Simulation summary

ordered Ta₀.₅Nb₀.₅As (Imm2, no. 44) was studied in r2SCAN meta-GGA, where its stiffness matrix element C11 equals 302 GPa, its stiffness matrix element C12 equals 147 GPa, its stiffness matrix element C13 equals 120 GPa, its stiffness matrix element C22 equals 306 GPa, its stiffness matrix element C23 equals 118 GPa and its stiffness matrix element C33 equals 251 GPa. La₃Pt (Pnma, no. 62) was studied in r2SCAN meta-GGA, where its stiffness matrix element C11 equals 72.5 GPa, its stiffness matrix element C12 equals 23.0 GPa, its stiffness matrix element C13 equals 31.9 GPa, its stiffness matrix element C22 equals 56.4 GPa, its stiffness matrix element C23 equals 28.8 GPa and its stiffness matrix element C33 equals 57.0 GPa. Within r²SCAN+rVV10, C₁₀H₁₀N₂NaO₄ReS₂ (P1̄, no. 2) is found to have a stiffness matrix element C11 of 21.3 GPa, a stiffness matrix element C12 of 14.6 GPa, a stiffness matrix element C13 of 12.1 GPa, a stiffness matrix element C22 of 36.1 GPa, a stiffness matrix element C23 of 10.2 GPa and a stiffness matrix element C33 of 32.0 GPa. BaCuDyTe₃ (Cmcm, no. 63) was studied in r²SCAN+rVV10, where its stiffness matrix element C44 equals 8.9 GPa, its stiffness matrix element C55 equals 25.0 GPa and its stiffness matrix element C66 equals 36.1 GPa.